Compound	Space group	System	Method	Remark	Result	lab value
aluminium nitride (AlN)	-	$\mathrm{Hg_{Al}}$, in its lowest form at each charge	DD-r2SCAN	not checked against measurements	transition level ε(+/0) measured from the VBM 1.06 eV; pressure coefficient of the energy separation from the VBM up to the (+1/0) level -2 meV/GPa; rate of change with pressure of E$_C$ − E$_T$ for the (+1/0) level 45 meV/GPa	-
adlayer of MoCp on Mo/Si-terminated tetragonal MoSi2(110)	-	1.25 nm² cell	rev-vdW-DF2	-	Φ(θ = 0.8 nm⁻²) 4.11 eV; average net Bader charge on each adsorbate at 0.8 nm^-2 0.17 e; Φ(θ = 2.4 nm⁻²) 3.71 eV; average net Bader charge on each adsorbate at 2.4 nm^-2 0.02 e; Φ(θ = 4.8 nm⁻²) 3.66 eV; average net Bader charge on each adsorbate at 4.8 nm^-2 0.00 e	-
RuO(chd) adsorbed on Ru(0001)	-	chd: 1,3-cyclohexadiene	optB88-vdW//rev-vdW-DF2	the same calculation in rev-vdW-DF2 missed its lab check	formation energy (reference phases: Ru(s), CH$_4$(g), H$_2$O(g), H$_2$(g)) 5.10 eV	-
gaseous AlH2(NEt2)	-	name: (diethylamido)dihydridoaluminium	ωB97X-D3(BJ)	-	Al–H distance (center to ligand) 1.585 angstrom; r(Al-N) 1.770 angstrom; bond angle ∠(H–Al–H) 124 °; angle between the Al–H and Al–N bonds 118 °	-
HfZrO4	Pc	C on O's site next to F on O's site, polar orthorhombic phase, Hf and Zr in alternate (001) planes, charge -1, on the O site with 2 Hf at 2.12 to 2.24 Å and 2 Zr at 2.15 to 2.26 Å and the O site with 2 Zr at 2.03 to 2.16 Å and 1 Hf at 2.13 Å	r²SCAN	such values missed their lab check	initial-state O 1s core-level binding energy shift relative to the pristine crystal for an atom 2.5 Å from the defect center -0.24 eV; initial-state O 1s ΔBE referenced to the defect-free host (1 atom, distance to defect center 2.7 Å, algebraic minimum over 2 nonequivalent sites at that distance) -0.26 eV; initial-state chemical shift of the oxygen 1s binding energy, referenced to the perfect lattice, for the atom with the higher value of 2 distinct kinds lying 2.7 Å from the centre of the defect -0.17 eV; initial-state O 1s core-level binding energy shift relative to the pristine crystal for an atom 2.9 Å from the defect center -0.23 eV; initial-state O 1s core-level binding energy shift relative to the pristine crystal for an atom 3.1 Å from the defect center -0.16 eV; initial-state O 1s core-level binding energy shift relative to the pristine crystal for an atom 3.2 Å from the defect center -0.09 eV	-
the gas-phase dissociative electron attachment e⁻ + ZrOBr → ZrO⁻ + Br	-	-	B2GP-PLYP-D3(BJ)//ωB97X-D3(BJ)	not checked against measurements	thermochemical reaction threshold ΔE(0 K) 3.16 eV	-
elemental silicon (Si)	-	$\mathrm{F_{Si}}$, charge +1, F relaxed off the site, no free-carrier scattering, 1e20 defects/cm³	r2SCAN + T-matrix and Boltzmann transport	this method missed its lab check on dopants that give free carriers; rough, as an atom is too loosely held to be harmonic	lattice thermal conductivity κ$_L$ at 300 K for a boundary mean free path of 20 nm 11.9 W m⁻¹ K⁻¹; lattice thermal conductivity κ$_L$ at 300 K for a boundary mean free path of 100 nm 19.7 W m⁻¹ K⁻¹; lattice thermal conductivity κ$_L$ at 300 K for a boundary mean free path of 1000 nm 25.4 W m⁻¹ K⁻¹	-
low quartz (silicon dioxide)	-	$\mathrm{Al_{Si}}$-$\mathrm{V_{O}}$ pair, charge 0, spin 1/2, about C1 symmetry, nucleus: Si with 3 O at 1.60 to 1.61 Å, with the most spin	PBEsol on HSE06 geometries	this charge is never the stable one; the isotropic part lacks core polarization	isotropic hyperfine interaction with the ²⁹Si nucleus -694 MHz; ²⁹Si anisotropic hyperfine parameter b (with A∥ = a + 2b) -41.3 MHz	-
amorphous HfO$_2$ surface with an OH density of 6.7 nm⁻²	-	reaction [C2H3O2]* + HfCl4 → Cl* + [C2H3O2]HfCl3* at a full inhibitor layer of acetic acid (bound by AcOH + OH* → C2H3O2* + H2O; 6.7 per nm²), less one molecule per cell,, 1.19 nm² cell, gas at 10 Pa	transition-state theory on HSE06-D3(BJ)//r2SCAN+rVV10	not checked against measurements; an unconfirmed saddle; in the adsorbed product the ligand only bridges to the surface; one patch of a glass that a learned potential made; with estimated vibrations	log10 of the rate constant of the reverse reaction in s⁻¹ at 250 °C 1.0	-
Cu_Mo in Mo(100) (site depth 4.6 Å)	-	-	r2SCAN+rVV10 on rescaled rev-vdW-DF2 geometries	the same calculation in rev-vdW-DF2 missed its lab check on pure metals	E$_f$(Cu_Mo) with respect to solid Cu and Mo 1.40 eV	-
Mo adatom on a free-standing 1H-NbS$_2$ monolayer containing a single top-layer S vacancy	-	where it lands from below	rev-vdW-DF2	-	Bader charge of Mo 0.83 e; Hirshfeld moment on Mo 0.00 Bohr magnetons; total spin moment M$_{tot}$ 0 Bohr magnetons; nearest-neighbor Mo–S distance 2.24 angstrom; nearest-neighbor Mo–Nb distance 2.81 angstrom	-
clean Si(001)-(2×1) with a single subsurface As dopant atom just under the site	-	reaction Si2H6(g) → Si2H5* + H* (dissociative adsorption) at the two atoms of one dimer (bare Si and bare Si), 2.36 nm² cell	r2SCAN+rVV10	not checked against measurements	precursor-state adsorption energy before reaction (negative = bound) -0.58 eV; reaction energy with the separated reactants as the zero of energy, to the product -2.37 eV	-
InGaZnO$_4$ in a low-density amorphous state at 5.24 g/cm³	-	Zn atom (bonded to 4 O; 2.48 Å from the defect) at interstitial H (charge +1; as a hydroxyl; nearest metals Zn at 2.5 Å, Zn at 2.5 Å, In at 2.8 Å, In at 2.8 Å and Ga at 2.9 Å)	r²SCAN	not checked against measurements; a learned potential made the glass; includes a lasting rearrangement of the glass; without the cell's charged background, about 0.2 eV higher per unit of positive charge; with the core hole its sign may differ	initial-state contribution to the Zn 1s binding energy shift from the average over Zn atoms in the defect-free film 0.52 eV; Zn 1s BE shift (initial state only, same atom, defective minus pristine) -0.07 eV	-
amorphous phase of In-Ga-Zn-O with 2:1:1 cation stoichiometry	-	O atom (bonded to 4 In; 3.84 Å from the defect) at interstitial H (charge -1; as H on metal; nearest metals In at 1.8 Å, Ga at 2.4 Å, In at 2.6 Å, In at 3.2 Å and Zn at 3.4 Å)	HSE06 on r2SCAN geometries	such values missed their lab check; a learned potential made the glass; usually not the lowest form at this charge; includes a lasting rearrangement of the glass; the sign means little, as η is near 1	¹⁷O QCC (C_Q) -2.90 MHz	-
AlMe2Cl adsorbed on β-Si3N4(0001) with 6.0 Cl and 6.0 NH per nm²	-	coverage 0.67 per nm², intact	RPBE-D3//r2SCAN+rVV10	not checked against measurements; at best metastable, as a reacted form is lower in r2SCAN+rVV10	ΔE$_{ads}$ relative to ½ [Al(CH3)2Cl]2(g) 0.22 eV	-
wurtzite GaN with Zn on 25% of the cation sites and W on 8.33% of the cation sites	-	stress-free, one quasi-random Ga32Zn12W4N48 cell	LDA	the same calculation in HSE06 missed its lab check	theoretical energy band gap (counting any defect levels) 0.1 eV	-
clean C54-TiSi$_2$(001) surface	-	bis(cyclopentadienyl)dihydridomolybdenum adsorbed, 1.57 nm² cell	RPBE//r2SCAN+rVV10	not checked against measurements; the adsorbed molecule has a nearly broken bond; the slab has a lower form	ΔE$_{ads}$ for the molecularly adsorbed state (negative = stable) -0.44 eV	-
wolfram (W)	Pm$\bar{3}$n	[100](011) slip, between atomic planes 0.89 Å apart	r²SCAN	not checked against measurements	γ$_{usf}$, relaxed parallel as well as perpendicular to the slip plane 2599 mJ/m²; normalized displacement at the GSFE curve maximum, with sideways relaxation also allowed 0.38	-
gas-phase dissociative electron attachment e⁻ + GeMe3(Me-amd) → GeMe2(Me-amd) + CH3⁻	-	Me-amd: N,N'-dimethylacetamidinato	B2GP-PLYP-D3(BJ)//ωB97X-D3(BJ)	not checked against measurements	thermochemical reaction threshold ΔE(0 K) 3.41 eV	-
the gas-phase dissociative electron attachment e⁻ + CF3C≡CH → CF2CCH + F⁻	-	parent molecule: 3,3,3-trifluoropropyne	ωB97M-V//ωB97X-D3(BJ)	not checked against measurements	thermochemical reaction threshold ΔE(0 K) 1.63 eV	-
reaction [Cu(H$_2$O)$_6$]²⁺ + C$_4$H$_5$NO$_4$²⁻ ⇌ [Cu(C$_4$H$_5$NO$_4$)(H$_2$O)$_3$] + 3 H$_2$O in aqueous solution	-	ligand, in any protonation state: iminodiacetate	PBE0-D3(BJ)/SMD//B3LYP-D4 with no outer waters	the same calculation in ωB97M-V/SMD missed its lab check; the method's mean absolute error on like measurements is 8.8 log units	log10 of the complex formation constant at 25 °C 28.0	-
isolated neutral Mn–Cd atom pair	-	lowest electronic state found, the interaction energy over the bare nuclei's repulsion	scalar-relativistic r2SCAN	not checked against measurements	screening function Φ(R = 0.7 Å) 0.0236; screening function Φ(R = 0.8 Å) 0.0160; screening function Φ(R = 0.9 Å) 0.0113; screening function Φ(R = 1 Å) 0.00818; screening function Φ(R = 1.1 Å) 0.00601; screening function Φ(R = 1.2 Å) 0.00441	-
hydrogenated amorphous SiCN with 39 atomic percent hydrogen (simulated as Si$_{36}$N$_{22}$C$_{28}$H$_{54}$)	-	reaction Si-C + HBr → Si-Br + H-C of one molecule with one Si-C bond, at one 1.87 Å bond picked for a low product, with the attacked Si bonded to 1 H, 1 N and 2 C, and the leaving C to 4 Si at angles of 104°, 108° and 129° to the bond, at the transition state	r2SCAN+rVV10	the glass is a bond-switching model; the highest of 2 saddles	imaginary frequency (rest of the glass fixed) 938 cm-1; Si–C distance for the scissile bond (attacked to departing atom) 1.99 angstrom; distance between the attacked Si and the Br of the molecule 3.33 angstrom; Br(molecule)–H(transferred) distance 1.74 angstrom; internuclear distance r from the migrating H to the leaving-group C 1.55 angstrom	-
gas-phase reaction SiMe3(NHSiMe3) + HF → SiMe3F + SiMe3(NH2)	-	-	PBE0-D3(BJ)	-	transition-state imaginary wavenumber (magnitude) 327 cm-1; F-H distance of the breaking bond at the TS 1.404 angstrom; Si-N distance of the breaking bond at the TS 1.884 angstrom; r‡(N···H), forming 1.095 angstrom; r‡(Si···F), forming 2.184 angstrom	-
Nb2C	Pnma	-	r2SCAN+rVV10//rev-vdW-DF2	not checked against measurements	heat of formation -0.6 eV atom⁻¹	Nb2C (α, orthorhombic): formation enthalpy = -191.5 kJ/mol
N dangling bond (backed by three Ga) with added H near the interface of Al2SiO5 on GaN(0001)	-	1.3 Å into the GaN from interface 2, the N face, (000-1), of GaN against Al2SiO5	HSE06	one site in one model; shallow levels aren't counted; a lower structure may be missing	charge state with the lowest formation energy at every Fermi level in the GaN gap 0.00 e	-
amorphous Ga-Zn oxide (Ga:Zn = 1:1)	-	O atom (neighbours Ga at 1.84 Å (which has 4 O), Zn at 2.05 Å (4 O), Ga at 2.06 Å (5 O), Ga at 2.29 Å (5 O); 2.44 Å from the defect) at interstitial H (charge 0; as H on metal; nearest metals Zn at 1.8 Å, Ga at 2.6 Å, Ga at 2.7 Å, Ga at 2.8 Å and Ga at 2.9 Å)	r²SCAN	a learned potential made the glass; this form is never the stable one in HSE06	spin-up minus spin-down s-electron count in the atomic PAW sphere 0.005 electrons; p component of the local spin magnetization in the PAW sphere 0.104 electrons	-
gas-phase reaction B(NEt2)3 + HF → BF(NEt2)2 + HNEt2	-	-	ωB97M-V//PBE0-D3(BJ)	not checked against measurements; the barrier from the reactants' complex may be much higher	enthalpy of activation, ΔH‡, at T = 298 K for a single step, with separated reactants as the zero of enthalpy 35.6 kJ/mol; activation Gibbs energy ΔG‡ at 298 K and 1 bar for a single step, with separated reactants as the zero of energy 78 kJ/mol; activation Gibbs energy ΔG‡ at 500 K and 1 bar for a single step, with separated reactants as the zero of energy 106 kJ/mol; activation Gibbs energy ΔG‡ at 700 K and 1 bar for a single step, with separated reactants as the zero of energy 134 kJ/mol	-
Cd-doped antipolar orthorhombic Pbca HfO$_2$ with 3.12% Cd on the cation sites and 1.56% charge-compensating O vacancies on the O sites	-	stress-free, one quasi-random Hf31CdO63 cell	LDA	not checked against measurements	short lattice constant of the pseudocubic cell 4.949 angstrom; intermediate pseudocubic lattice constant 5.020 angstrom; longest edge of the pseudocubic cell 5.180 angstrom	-
Sc on the Al sublattice at the Σ5 (210)[001] symmetric tilt GB of Cu3Au-type Al$_3$Sc	-	most stable site, one antisite atom per 1.12 nm²	r²SCAN	-	nearest-neighbor Sc-Al distance from the antisite atom 2.82 angstrom; nearest-neighbor Sc-Sc separation around the Sc antisite 3.03 angstrom; Hirshfeld-partitioned magnetic moment of the antisite Sc 0.00 Bohr magnetons; Voronoi volume of the Sc antisite 18.4 Å3	-
reaction Ru3(CO)12(g) → 3 Ru(s) + 6 C(s) + 6 CO2(g)	-	-	RPBE//rev-vdW-DF2	this method missed its lab check, putting depositions too far uphill	reaction energy from total electronic energies -4.58 eV; reaction free energy at 200 °C with each gas at 1 bar -6.95 eV; reaction free energy at 300 °C with each gas at 1 bar -7.43 eV; reaction free energy at 400 °C with each gas at 1 bar -7.90 eV	-
Ti on Hf's site in a stack of monoclinic HfO2(010) between TiN(001) electrodes with 7.5 more O per nm²	-	2.9 Å from the electrode's outer plane at interface 1, at a site bonded to 7 O, 9.4×10¹³ per cm²	LAK	one site in one model; only its sign was checked against measurements	electron Schottky barrier shift (positive if the effective work function rises) 0.10 eV	-